DFT results

the gas-phase dissociative electron attachment e⁻ + BCl3(NMe3) → BCl2(NMe3) + Cl⁻ was studied in B2GP-PLYP-D3(BJ)//ωB97X-D3(BJ) (remark: not checked against measurements), where its thermochemical reaction threshold ΔE(0 K) equals 1.39 eV.
Within LC-ωPBE-D3(BJ)/SMD//B3LYP-D4, the aqueous cleavage of the Si-C bond of SiF-CH2 at a corner of the cage Si4(CH2)6, whose other corners bear H (a cluster model of SiC) by HF (explicit solvation by 3 further H2O, 1 mol dm⁻³ etchant, by an associative mechanism) (remark: this method missed its lab check) is found to have an activation free energy at 25 °C (largest rise from the reactants or any earlier minimum) of 185.7 kJ mol⁻¹ and a log10 k (Eyring, per bond, k in s⁻¹, 25 °C, 1 M etchant) of -19.7.
Within DFT (PBEsol), O at the asymmetric 77° grain boundary (9 -5 -4 -3)/(-3 8 -5 -7) in hcp Ru (lowest arrangement found, 4.35 solute atoms per nm²) (remark: not checked against measurements) is found to have a segregation energy from its most stable site in bulk Ru, mean per solute atom (negative if bound) of -2.52 eV.
Within transition-state theory on r2SCAN+rVV10, tricarbonyl(1,3-cyclohexadiene)ruthenium adsorbed on β-Si3N4(0001) with 6.0 OH and 6.0 NH per nm² (1.50 nm² cell, gas at 10 Pa) (remark: not checked against measurements; the slab has a lower form) is found to have a lg θeq for molecular adsorption at 250 °C, with no reactions considered of -8.3.
Within DFT (r2SCAN), an O atom (neighbours Ga at 1.75 Å (which has 3 O), Ga at 1.86 Å (4 O); 2.83 Å from the defect) at an O vacancy holding one H (charge +1; as H on metal; the missing O was bonded to 2 Ga and 1 Zn; nearest metals Ga at 1.9 Å, Zn at 1.9 Å, Ga at 2.4 Å, Ga at 3.7 Å and Zn at 3.9 Å) in amorphous In-Ga-Zn-O (In:Ga:Zn = 1:3:2) (remark: not checked against measurements; a learned potential made the glass; without the cell's charged background, about 0.2 eV higher per unit of positive charge; with the core hole its sign may differ) is found to have an initial-state contribution to the O 1s binding energy shift from the average over O atoms in the defect-free film of 0.17 eV and a defect-induced initial-state shift in the O 1s binding energy of the same atom of 0.97 eV.
One HF molecule in amorphous organosilica (SiCOH) with a quarter of its siloxane linkages replaced by Si-CH2-Si (represented by Si32C16O48H32) (at the limiting aperture of a single model cell, centered 2.26 Å from the closest atom of the undeformed glass, with a nearest contact of 1.99 Å from diffusant H to network H) was studied in rev-vdW-DF2 on r2SCAN+rVV10 geometries (remark: not checked against measurements; the glass is a bond-switching model), where its activation energy of permeability (peak of the lowest-barrier path across the glass, gas-phase reference) equals -0.21 eV and its overall diffusion barrier along the optimal minimum-energy path (MEP) through the glass, referenced to the lowest-energy site equals 0.38 eV.
Within PBEsol on HSE06 geometries, an interstitial hydrogen atom in wurtzite aluminum nitride (charge 0, spin 1/2, about C3v symmetry, nucleus: Al with 4 N at 1.89 to 1.92 Å and 1 H at 1.97 Å, 1.97 Å from the atom with the most spin, mean of 3 alike) (remark: this charge is never the stable one) is found to have an aluminum-27 nuclear quadrupole coupling eQV_zz/h of 2.61 MHz and a Voronoi atomic spin population ρ of 0.009 electrons.
Within DFT (r2SCAN), substitutional gold in silicon-I (q = +1) (remark: rough, as its electronic state depends on the k-points; rough, as an atom is too loosely held to be harmonic; sensitive to a small gap between the defect's levels) is found to have a spring constant for stretching between gold and the closest silicon atom of 8.4 eV/Å² and an Au–Si stretching force constant for the 2nd to 4th nearest Si atoms of 4.9 eV/Å².
an M-phase (P21/c) HfO2 (-101) film with 8 layers of metal ions and vacuum on both sides (clean surface, 1×2 supercell) was studied in r2SCAN+rVV10 (remark: not checked against measurements), where its cation layer 1–2 spacing (surface layer = 1, avg. of both sides) equals 1.782 Å, its cation layer 2–3 spacing (surface layer = 1, avg. of both sides) equals 1.949 Å, its cation layer 3–4 spacing (surface layer = 1, avg. of both sides) equals 1.983 Å and its cation layer 4–5 spacing (surface layer = 1, avg. of both sides) equals 1.941 Å.
An O atom (in a molecule with no bond to the surface; bonded to H and P) of intact adsorbed BuPO3H2 on amorphous SiO2 with 4.1 OH per nm² (coverage 0.69 per nm²) was studied in PBEsol ΔSCF on r2SCAN+rVV10 geometries (remark: not checked against measurements; one small patch, and a learned potential made the glass; the surface is metastable, as it has a lower form), where its core-level O 1s binding-energy shift (relative to O bonded to H and P in gaseous BuPO3H2) equals 0.01 eV.
Within ωB97X-D3(BJ), the VOCl3 + BH3 → VH(BH2O)Cl3 addition transition state in the gas phase (elementary reaction 2 of 2 in the spin-singlet route) is found to have a magnitude of the imaginary wavenumber of 124 cm⁻¹ and a total Hirshfeld charge of the reactant 1 fragment of -0.14 e.
Within r2SCAN+rVV10, P42/nmc tetragonal Hf0.5Zr0.5O2:(Y,F), Y on 6.25% of cation sites, F on 3.12% of anion sites (zero external stress, random alloy modelled by one Hf15Zr15Y2O62F2 SQS) (remark: this method missed its lab check) is found to have an E − E_Pca2_1 of 48.6 meV per formula unit.
Within HISS, C occupying a lattice site of Si with additional H near the interface between a film of SiO2 and its Si(001) substrate (3.8 Å on the silicon side of interface no. 1) (remark: one site in one model; the same calculation in HSE06 missed its lab check) is found to have an Et − Ev (0/-1), Si of 1.32 eV.
gaseous Zr(OtBu)3 (name: tris(tert-butoxo)zirconium) was studied in ωB97M-V without VV10//ωB97X-D3(BJ) (remark: not checked against measurements), where its mean electronic polarisability at zero frequency equals 32.3 Å³.
Within r2SCAN ΔSCF, a hydroxyl's O at interstitial H (charge -1; with two electrons trapped on metals) in amorphous In-Ga-Zn oxide (In:Ga:Zn = 1:3:6) (remark: a learned potential made the glass; some sites may ionize in a larger cell; some sites include a lasting rearrangement of the glass; most sites are probably less stable than at charge +1) is found to have a 1-sigma scatter of the oxygen 1s core-electron binding energy shift (ΔCEBE) across 16 sites of 0.59 eV.
wurtzite GaN with Lu on 16.7% of the cation sites ((0001) film at +3% biaxial strain, one quasi-random Ga40Lu8N48 cell) was studied in DFT (LDA) (remark: not checked against measurements), where its a equals 3.335 Å and its lattice parameter c equals 5.065 Å.
the gas-phase reaction Si(NMe2)3(OSiH3) → Si(NMe2)3 + OSiH3 was studied in PBE0-D3(BJ) (remark: not checked against measurements), where its BDE_298 equals 556.4 kJ mol⁻¹ and its entropy change of the reaction at 298 K and 1 bar equals 184 J/(mol K).
Within RPBE on rescaled r2SCAN geometries, interstitial fluorine (F_i) diffusion in nickel monosilicide [Pnma] (via a kick-out step in which F replaces a lattice Si atom) (remark: not checked against measurements) is found to have an Em along [010] (no ZPE) of 0.62 eV and a migration energy Em along [010] including r2SCAN ZPE of 0.59 eV.
the fcc Ir(111)/NaCl-type TiN(001) (4 atomic layers)/fcc Ir(111) stack (written from the bottom layer up, lattice-matched with 16:11:16 surface cells, strains up to 2.4%, close-packed rows misoriented by 4° at the lower interface and 4° at the upper, upper lead in the same crystal orientation as the lower) was studied in RPBE (remark: the same calculation in r2SCAN missed its lab check; an idealized interface; a lower structure may exist), where its thermodynamic work of adhesion, upper iridium on TiN equals 1.35 J/m^2.
Within PBE0-D3(BJ)//ωB97X-D3(BJ), gaseous Ga(tBu) (name: (tert-butyl)gallium) (remark: not checked against measurements) is found to have an adiabatic ionization energy of 6.66 eV.
Within r2SCAN+rVV10, PH3/NH-terminated TiN(111), NH filling the next N layer (molecular adsorbate, areal density 1.08 nm⁻²) (remark: an idealized termination) is found to have a Bader charge on the adsorbate (net, positive for electron loss) of 0.00 e and a work function shift upon adsorption of 0.01 eV.
A Zn atom (bonded to 5 O; 2.42 Å from the defect) at interstitial H (charge +1; as a hydroxyl; nearest metals Zn at 2.4 Å, Zn at 2.4 Å, Zn at 2.6 Å, Zn at 2.7 Å and Zn at 2.7 Å) in a-InZnO (In:Zn = 1:5) was studied in LAK on r2SCAN geometries (remark: such values missed their lab check; a learned potential made the glass), where its ⁶⁷Zn quadrupole coupling C_Q (eQV_zz/h) equals -12.8 MHz.
Within ωB97M-V/SMD//B3LYP-D4, cleavage of the Si–O bond in Si(CH3)2(OH)-OH, a molecular model of low-k organosilicate glass, by the HF2⁻ ion in water (explicit solvation by 3 further H2O, 1 mol dm⁻³ etchant, by an associative mechanism) (remark: this method missed its lab check) is found to have a free energy of the pre-reaction complex with respect to the isolated reactants at 25 °C of 16.3 kJ mol⁻¹, a Gibbs free energy difference ΔG at 25 °C of transition state 1 (Si-F formation accompanied by H transfer) with respect to the sum of the isolated reactants of 62.4 kJ mol⁻¹, a Gibbs free energy of the intermediate (adduct) relative to the separated reactants at 25 °C of 45.4 kJ mol⁻¹, a Gibbs free energy change ΔG on going from the separated reactants to the second TS (Si–O scission) at 25 °C of 46.5 kJ mol⁻¹ and a ΔG(separated reactants → product complex) at 25 °C of 7.2 kJ mol⁻¹.
the gas-phase dissociative ionization e⁻ + CMe4 → tBu + CH3⁺ + 2 e⁻ (parent molecule: neopentane) was studied in ωB97M-V//ωB97X-D3(BJ), where its thermochemical reaction threshold ΔE(0 K) equals 13.40 eV.
Pt5TlAs [P4/mmm] (r2SCAN-optimized geometry) was studied in hybrid DFT (HSE06), where its (ρ₀λ)_a, constant mean free path equals 55.9 ×10⁻¹⁶ Ω m², its c-axis ρ₀λ figure of merit in the constant-mean-free-path approximation equals 34.4 ×10⁻¹⁶ Ω m² and its ρλ (constant λ, from direction-averaged σ) equals 46.3 ×10⁻¹⁶ Ω m².
gaseous HfCl3(NSi2H6) (name: trichloro(disilylamido)hafnium) was studied in ωB97M-V//ωB97X-D3(BJ) (remark: not checked against measurements), where its vertical ionization energy equals 10.28 eV, its adiabatic ionization energy equals 9.52 eV, its vertical electron affinity equals 0.28 eV, its adiabatic electron affinity equals 1.00 eV and its vertical detachment energy (VDE) of the anion equals 2.29 eV.
Within PBE0-D3(BJ)//ωB97X-D3(BJ), gaseous CoCl2(NMe3) (name: dichloro(trimethylamine)cobalt) (remark: not checked against measurements; a ground state's spin is unsure) is found to have a first adiabatic ionization energy (cation fragmented but still loosely held together) of 8.65 eV.
Within RPBE//rev-vdW-DF2, the (111) face of platinum silicide [Pnma] (outer planes as cut: Pt/Pt/Si/Pt at depths of 0.0/0.3/1.1/1.4 Å, axes: 5.7 × 3.6 × 6.0 Å) (remark: not checked against measurements) is found to have a surface formation energy (at mid-range chemical potentials) of 1.06 J/m^2.
Within rev-vdW-DF2, a stack of α-In2Se3-type Ga2Se3 (fourfold side up), α-In2Se3-type Ga2Se3 (fourfold side down) and α-In2Se3-type Ga2Se3 (fourfold side down) (bottom to top) in AcBbA BaAcB AbBcA stacking (stacking order: bottom → top, anions: uppercase) (remark: not checked against measurements) is found to have a fixed lattice constant (a = a_monolayer) of 3.808 Å.
Within PBEsol on rescaled r2SCAN geometries, a free-standing [010] nanowire (d = 0.47 nm) of iridium monosilicide [Pnma] (modeled as a periodic Ir2Si2 cell of 4 atoms) (remark: this method missed its lab check on elements' work functions) is found to have a WF of 4.20 eV.
Within DFT (r2SCAN), the RhAl(110)/O/RhAl(110) sandwich (CsCl-type RhAl, 3.2 O atoms per nm²) (bottom layer named first, in-plane close-packed directions parallel) (remark: an idealized interface) is found to have an areal Bader charge density of the O of -5.2 e/nm².
Within DFT (r2SCAN), interstitial carbon (C_i) diffusion in copper dialuminide [I4/mcm] (remark: not checked against measurements) is found to have a migration energy for three-dimensional diffusion excluding zero-point energy of 2.15 eV and an activation barrier for 3D migration including zero-point vibrational energy of 2.12 eV.